DFT results

Within r2SCAN+rVV10, a zero-bias MIM junction of FE Hf$_{0.5}$Zr$_{0.5}$O$_2$(001) (Pca2_1) with Nb(110) on both sides (8 cation planes thick, ordered alloy, bcc Nb strained to fit the film, abrupt single-domain model, polarization counted from cubic fluorite, at the interface that the polarization points toward) (remark: not checked against measurements; the film reconstructed here) is found to have an interfacial Hf–Nb contact density (Hf in the film, Nb in the electrode) of 15.1 per nm², a shortest Hf(film)–Nb(electrode) distance of 2.97 Å and an avg. contact length, film Hf to electrode Nb of 3.40 Å.